We ran GGA-PBEsol on an atomically thin sheet of Ti4S4Te3Se (+4.8% biaxial strain in its plane) and found that its electron work function is 4.89 eV.
We ran GGA-PBEsol on an atomically thin sheet of MoReS4 and found that its electron work function is 4.49 eV.
We ran GGA-PBEsol on an atomically thin sheet of Ta2PdS6 (+1% biaxial strain in its plane) and found that its electron work function is 5.54 eV.
We ran DFT-LDA on an atomically thin sheet of SnSSe (on the lattice of TiSSe) (remark: doubtful) and found that its electron work function is 5.12 eV.